[PBEsol+D3(BJ)] C₄H₁₀N₂O₂ (Pnma, no. 62), (100)-plane biaxial strain: -0.8%: mean electron mass = 2.18 m_e
[PBEsol+DMFT] Zr₅Ti₃Co₂Ag₆ (I4mm, no. 107): largest lasting moment of a d shell in the paramagnet = 0.480 μB, largest instantaneous moment of a d shell = 1.730 μB, mass enhancement of the quasiparticles = 1.301
[r2SCAN+rVV10] MoWCo4Ni2 (Cmmm), +2.4% biaxial strain in the (010) plane, other dimensions held: calculated band gap = 0.00 eV
[PBEsol] LuAlB2O6 (R-3), +2.4% biaxial strain in the (0001) plane, other dimensions held: median energy of the optical transitions = 10.76 eV, energy relative to the unstrained cell = 15.94 meV/atom, mean in-plane stress, positive in tension = 11.22 GPa